{"compound": "monoclinic indium gallium zinc oxide", "space_group": "#10", "system": "P dopant on an O site (P_O), with its cations ordered, on the O site with 2 Ga + 2 Zn neighbours at a mean 2.03 Å, net spin 0 μB at charge +1 and 1 μB at charge 0, in a metastable form at charge +1", "method": "HISS", "remark": "one charge is never the lowest (negative U); one vibration describes it poorly; from an extrapolated curve; such values missed their lab check", "S (q = 0, from the q = +1 geometry)": 120}
{"compound": "adsorbed Ni(CH₂CHCH) on Al/Ni-terminated NiAl(110)", "method": "RPBE//rev-vdW-DF2", "remark": "the same calculation in rev-vdW-DF2 missed its lab check", "ΔEf (vs. Ni(s), CH₄(g), H₂(g)) [eV]": 4.84}
{"compound": "gaseous InMe(GeH3)", "system": "name: (germyl)(methyl)indium", "method": "ωB97M-V//ωB97X-D3(BJ)", "remark": "not checked against measurements", "adiabatic IP [eV]": 5.92}
{"compound": "amorphous indium gallium zinc oxide with an atomic ratio of In:Ga:Zn = 4:2:3", "system": "O atom (neighbours In at 2.07 Å (which has 6 O), In at 2.08 Å (5 O), In at 2.19 Å (3 O); 3.32 Å from the defect) at an O vacancy holding one H (charge -1; as H on metal; the missing O was bonded to 3 In; nearest metals In at 1.4 Å, In at 2.1 Å, In at 2.3 Å, Zn at 2.9 Å and Zn at 3.3 Å)", "method": "HSE06 ΔSCF on r2SCAN geometries", "remark": "not checked against measurements; a learned potential made the glass; it may ionize in a larger cell; metals trap two of the electrons, and in HSE06 such forms are almost never as stable as charge +1; without the cell's charged background, about 0.2 eV higher per unit of positive charge", "O 1s XPS binding energy shift vs. the mean over O atoms in the defect-free film [eV]": -0.89}
{"compound": "CuAu-ordered Ga₀.₅Al₀.₅As", "space_group": "#115", "system": "Zn dopant on a Ga site (Zn_Ga), an ordered alloy", "method": "DD-RSH-CAM", "remark": "this method missed its lab check", "highest stable charge state [e]": 0.00, "lowest stable charge state q [e]": -1}
{"compound": "W at the Σ11 (113)[11̄0] symmetric tilt grain boundary of fcc Ir", "system": "one solute atom per 0.86 nm²", "method": "RPBE", "remark": "only its sign in r2SCAN was checked against measurements", "effect of solute on work of separation, per solute atom, Rice-Wang (positive = cohesion-enhancing, negative = embrittling), ground-state solute site on either fracture surface [eV]": 0.03}
{"compound": "T-phase (P42/nmc) HfO₂ (101) film with 5 layers of metal ions and vacuum on both sides", "system": "indexed on a 3.6 × 3.6 × 5.2 Å cell, with 3 HCl taken up on each face per 45 Å² cell", "method": "PBEsol on r2SCAN+rVV10 geometries", "remark": "not checked against measurements; it may have no barrier to the lower form; only metastable", "surface formation energy (mean of both faces, relative to the crystal and free HCl at 0 K) [J m-2]": -0.04, "energy measured from the monoclinic (P21/c) bulk and a reservoir of free HCl at 0 K [meV per cation]": 123.3, "mean HCl uptake energy per molecule, relative to the adsorbate-free film (negative if downhill) [eV]": -1.193}
{"compound": "clean (110) surface of molybdenum", "system": "reaction ZnEt2 → C4H9Zn* + H* (by C-H scission; ZnEt2 = diethylzinc), 1.12 nm² cell, gas at 10 Pa", "method": "transition-state theory on r2SCAN+rVV10", "remark": "this method missed its lab check on sticking probabilities; with estimated vibrations", "Ea(from adsorbed state, 250 °C) in the Arrhenius rate law [eV]": 0.22, "log10 of the prefactor of the reaction from the adsorbed state in s⁻¹ at 250 °C": 13.3, "log10 of the rate constant from the adsorbed state in s⁻¹ at 250 °C": 11.2, "log10 of the reaction probability per impingement at T = 250 °C": 0.0}
{"compound": "reaction AlCpI2* → AlCpI* + I* on Al/Sc-terminated Al3Sc(111)", "method": "harmonic transition-state theory on RPBE//rev-vdW-DF2", "log10(kf/s⁻¹) at 200 °C": 11.3, "log10(kf/s⁻¹) at 300 °C": 11.5, "log10(kf/s⁻¹) at 400 °C": 11.6, "base-10 logarithm of the per-site reverse rate constant in s⁻¹ at 300 °C and unit coverages": 8.7, "log10 of the reactive uptake coefficient per gas-surface collision at T = 300 °C": 0.0}
{"compound": "an O vacancy with added S near the interface of amorphous SiO2 on amorphous InGaZnO4 (model 2)", "system": "6.6 Å into the amorphous InGaZnO4 from interface 1", "method": "TASK", "remark": "one site in one model; one charge is only metastable; the glass itself may hold the carrier; the same calculation in HSE06 missed its lab check", "(+1/0) charge transition level above the VBM of amorphous InGaZnO₄ [eV]": -0.27}
{"compound": "bare Co(0001)", "system": "ordered monolayer of the alkyne C6H10 (R-C≡CH → RCC* + ½ H2, R = butyl), 4.76 molecules per nm², 1 per cell", "method": "r2SCAN+rVV10 on rev-vdW-DF2 geometries", "remark": "not checked against measurements; uncertain by about 0.2 μB", "change in the ferromagnetic slab's spin magnetic moment on monolayer formation [μB per molecule]": -0.5}
{"compound": "antipolar orthorhombic (Pbca) HfO2 with Ti on 6.25% of the cation sites", "system": "stress-free, one quasi-random Hf30Ti2O64 cell", "method": "r2SCAN meta-GGA", "remark": "not checked against measurements", "shortest cell edge in the pseudocubic setting [Å]": 4.987, "intermediate pseudo-cubic cell parameter [Å]": 5.048, "longest pseudocubic lattice constant [Å]": 5.214}